When the Cl dopant at the O site of amorphous Ga-Zn-O with cation ratio Ga:Zn = 1:2 (charge +1, as a chloride ion, with Cl bonded to Ga at 2.34 Å, Zn at 2.43 Å, Zn at 2.60 Å, Zn at 2.80 Å) is calculated with r²SCAN (remark: a learned potential made the glass), the highest harmonic vibrational frequency of the defect atoms (host fixed) is 289 cm⁻¹ and the Bader partial charge on that chlorine is -0.63 e.
When an O atom (bonded to 2 In and 2 Zn; 3.21 Å from the defect) at interstitial H (charge +1; as a hydroxyl; nearest metals Zn at 2.6 Å, In at 2.7 Å, In at 2.7 Å, In at 2.9 Å and Zn at 2.9 Å) in In-Ga-Zn oxide (amorphous, 5:1:6 metal atomic ratio) is calculated with r²SCAN (remark: not checked against measurements; a learned potential made the glass; without the cell's charged background, about 0.2 eV higher per unit of positive charge; with the core hole its sign may differ), the initial-state chemical shift of the O 1s binding energy from its mean in the defect-free film is 0.35 eV and the O 1s binding energy shift in the initial-state approximation, relative to the same atom without the defect is 0.29 eV.
When the gas-phase reaction CH3C(CH3)NC(CH3)O → CH3C(CH3)NCO + CH3 is calculated with PBE0-D3(BJ), the reaction enthalpy at 298 K is 289.1 kJ/mol and the entropy change of the reaction at 298 K and 1 bar is 171 J/(mol K).
When Zn and Ta co-doped wurtzite AlN (8.33% and 4.17% of cation sites, respectively) (fully relaxed, single Al42Zn4Ta2N48 SQS) is calculated with GGA-PBEsol, the c-axis longitudinal acoustic velocity with piezoelectric stiffening is 9.42 km/s.
We ran r2SCAN with HSE06 band edges on an Au interstitial (Au(i)) in wurtzite aluminum nitride (using elemental reference phases for the atomic chemical potentials) (remark: a lower state may be missing; not checked against measurements) and found that its midgap formation energy is 8.41 eV and its thermodynamically stable charge state at EF = E_VBM + Eg/2 is 1 e.
We ran LAK + Boltzmann transport with a constant mean free path on ZrCu2Zn (Fm-3m) (r2SCAN structure) (remark: the same calculation in r2SCAN missed its lab check) and found that its apparent Hall density at T = 295 K based on the magnitude of the average RH is 1.74 ×10²² cm⁻³ and its Hall mobility at 295 K normalized to a 1 nm mean free path is 2.33 cm²/Vs.
We ran PBE0-D3(BJ) on the gas-phase reaction TaCl4(OSiH3) → TaCl4 + OSiH3 and found that its reactant Ta-O distance to the leaving group is 1.831 Å, its sum of Wiberg-Mayer bond orders to the leaving ligand is 1.14, its relaxed force constant of the breaking bond is 470 N/m, its Bader charge of the leaving ligand in the reactant is -0.49 e and its De (frozen fragment geometries) is 546 kJ/mol.
We ran r2SCAN ΔSCF on r2SCAN+rVV10 geometries on a surface Rh atom (bonded to 9 Rh, and to C and 2 Co of the adsorbate; level with the adsorbate-free surface's top heavy atom) beside reacted dicobalt hexacarbonyl tert-butylacetylene (split into C10H10Co2O4 (on Rh) and 2 × CO (on Rh)) on bare Rh(111) (coverage 1.01 per nm²) (remark: its lab check passed, but had no case like this; other products may be lower) and found that its binding energy Eb of the rhodium 3d5/2 level with respect to the Fermi energy after calibration to one experimental line is 307.29 eV, its XPS chemical shift of Rh 3d5/2 from the substrate component is 0.07 eV, its initial-state component of the Rh 3d5/2 binding energy shift with respect to the substrate line is -0.07 eV and its screening component of the substrate-referenced rhodium 3d5/2 binding-energy shift is 0.14 eV.